Calculated properties

crystal & space group & case & theory & computed lowest direct bandgap [eV] \\
\hline
GeH3Cl & Cmc21 & - & vdW-DF-C09 & 4.862 \\
SiSe$_{2}$ (silicon diselenide) & P2$_{1}$/c, monoclinic & uniaxially strained by -3% along [010] & TASK & 3.373 \\